MgHf2C (No. 194) was studied in r²SCAN, where its PDOS(EF) of hafnium 5d orbitals per eV per atom of Hf equals 0.76 and its PDOS(EF) of carbon 2p orbitals per eV per atom of C equals 0.11. Within r²SCAN, LaNi2Al (No. 194) is found to have an electron occupation of the 5d subshell per lanthanum atom of 2.2, an occupied La 5d band center relative to the Fermi level of -2.42 eV, an electron occupation of the 4f subshell per lanthanum atom of 0.2, an occupied La 4f band center relative to the Fermi level of -1.76 eV, an electron occupation of the 3d subshell per nickel atom of 8.9 and an occupied Ni 3d band center relative to the Fermi level of -1.93 eV. La2ScIn3 (No. 123) was studied in r²SCAN, where its atomic volume equals 27.9 A^3/atom. Within r²SCAN, InGa5 (Cmmm) is found to have a DOS at EF of 0.34 per eV per atom. Within r2SCAN+rVV10, MgBe2Te3 (No. 9) is found to have a Vzz at the Mg nucleus of 0.33 ×10²¹ V/m², a magnesium electric field gradient (EFG) asymmetry parameter of 0.72, a magnitude of the Mg quadrupole coupling constant of 1.61 MHz and a highest Mg NQR frequency of 0.447 MHz. RbKMgCl4 (No. 107) was studied in r2SCAN+rVV10, where its electron occupation of the 4p subshell per rubidium atom equals 6.0, its band center ε_4p − E_VBM of occupied Rb states equals -8.39 eV, its electron occupation of the 3p subshell per potassium atom equals 6.0, its band center ε_3p − E_VBM of occupied K states equals -11.41 eV, its electron occupation of the 3p subshell per chlorine atom equals 5.8 and its band center ε_3p − E_VBM of occupied Cl states equals -1.12 eV. Within r²SCAN, CoNiRh14 (No. 38) is found to have a net magnetic moment μ of 0.00 μ_B/atom. Within r²SCAN, TiTaS3 (No. 11) (remark: metallic, and in good metals electrons carry most of the heat) is found to have a bulk modulus divided by modulus of rigidity of 1.67, a longitudinal acoustic velocity of 5.15 km s⁻¹, a shear sound velocity of 2.97 km s⁻¹, a mean sound velocity vm of 3.30 km s⁻¹, a Debye temperature (ΘD) of 377 K and a minimum lattice thermal conductivity of 0.91 W/(m·K). ZrAg2 (I4/mmm) was studied in r²SCAN, where its imaginary part of the interband dielectric function at 0.5 eV equals 26, its imaginary part of the interband dielectric function at 0.75 eV equals 32, its imaginary part of the interband dielectric function at 1 eV equals 32, its imaginary part of the interband dielectric function at 1.25 eV equals 29, its imaginary part of the interband dielectric function at 1.5 eV equals 29 and its imaginary part of the interband dielectric function at 2 eV equals 23. BeSb2O6 (No. 136) was studied in r²SCAN, where its calculated minimum direct band gap with spin-orbit coupling equals 2.36 eV. Within r²SCAN, BaLu2O4 (No. 227) is found to have a B0 of 120 GPa. Ba3Ag2Sn7 (Cmmm) was studied in r²SCAN, where its electron occupation of the 5p subshell per barium atom equals 6.0, its occupied Ba 5p band center relative to the Fermi level equals -13.71 eV, its electron occupation of the 4d subshell per silver atom equals 9.8, its occupied Ag 4d band center relative to the Fermi level equals -5.16 eV, its electron occupation of the 5s subshell per tin atom equals 1.7 and its occupied Sn 5s band center relative to the Fermi level equals -6.97 eV. TlCoCl3 (No. 194) was studied in r2SCAN+U, where its ΔEf equals -1.11 eV per atom. Within r²SCAN, Cs2Rb4Zn2O5 (No. 12) is found to have an electron effective mass along [101] of 0.36 m0, a me* along b of 0.40 m0 and an electron effective mass along [10−1] of 0.49 m0. Within r2SCAN+rVV10, C12H7N3OS (No. 9) is found to have a B0 of 13 GPa. Ca3SnBi4 (No. 31) was studied in r2SCAN+rVV10, where its Drude plasma energy ħΩ_p equals 2.22 eV, its vF,rms equals 4.08 ×10⁵ m/s, its figure of merit ρ0λ equals 46.7 ×10⁻¹⁶ Ω m², its ħω_p,min equals 1.62 eV, its maximum plasma frequency equals 3.04 eV and its product of bulk resistivity and mean free path (ρ0λ) along the optimal axis equals 28.9 ×10⁻¹⁶ Ω m². Within r²SCAN, CuPdSe (No. 12) is found to have an electron occupation of the 3d subshell per copper atom of 9.7, an occupied Cu 3d band center relative to the Fermi level of -2.73 eV, an electron occupation of the 4d subshell per palladium atom of 9.3, an occupied Pd 4d band center relative to the Fermi level of -2.70 eV, an electron occupation of the 4p subshell per selenium atom of 4.5 and an occupied Se 4p band center relative to the Fermi level of -4.38 eV. CuAu4Zn5 (No. 123) was studied in r²SCAN (remark: metallic, and in good metals electrons carry most of the heat), where its bulk modulus divided by modulus of rigidity equals 5.68, its longitudinal acoustic velocity equals 3.58 km s⁻¹, its shear sound velocity equals 1.35 km s⁻¹, its mean sound velocity vm equals 1.53 km s⁻¹, its Debye temperature (ΘD) equals 185 K and its minimum lattice thermal conductivity equals 0.57 W/(m·K). Tl2Cu3Br8 (No. 12) was studied in r2SCAN+rVV10, where its ΔEf equals -0.49 eV per atom. Within r2SCAN+rVV10, K4In2S5 (No. 2) is found to have a calculated bandgap of 2.59 eV. Within r2SCAN+rVV10, CsCd4P3 (No. 123) is found to have a calculated bandgap of 0.79 eV. C2H3N3S (P21/c) was studied in r2SCAN + spin-orbit coupling, where its valence-band spin splitting Δv equals 0.00 meV, its linear-in-k valence-band spin-splitting parameter equals 0.00 eV Å, its spin splitting ΔCB equals 0.00 meV and its conduction-band spin-splitting coefficient α equals 0.00 eV Å. La2Au4SnBi (No. 164) was studied in r²SCAN, where its imaginary part of the interband dielectric function at 0.5 eV equals 73, its imaginary part of the interband dielectric function at 0.75 eV equals 55, its imaginary part of the interband dielectric function at 1 eV equals 32, its imaginary part of the interband dielectric function at 1.25 eV equals 22, its imaginary part of the interband dielectric function at 1.5 eV equals 20 and its imaginary part of the interband dielectric function at 2 eV equals 17. Within HSE, NH4CuPO4·H2O (Pmn21) is found to have a calculated min. direct gap of 3.13 eV.